First-principles data

elemental silicon-I, substitutional selenium dopant, ground-state structure at each charge state q / HSE06 hybrid DFT / isotropic elastic dipole in charge state +2 with the Fermi level at the VBM (positive for lattice expansion): 3.4 eV
B2 ruthenium monoaluminide (#221), chromium dopant on a ruthenium site / r2SCAN meta-GGA (remark: not checked against measurements) / isotropic elastic dipole (positive for lattice expansion): 2.6 eV
diamond-cubic Ge (Fd-3m), Al on Ge's site, in its lowest form at each charge / HSE06 hybrid DFT / isotropic elastic dipole in charge state -1 with the Fermi level at the VBM (positive for lattice expansion): 1.2 eV
zinc-blende SiGe, boron dopant on a germanium site, chemically ordered alloy, most stable configuration at every charge state / r2SCAN meta-GGA (remark: not checked against measurements) / isotropic elastic dipole in charge state -1 with the Fermi level at the VBM (positive for lattice expansion): -11.5 eV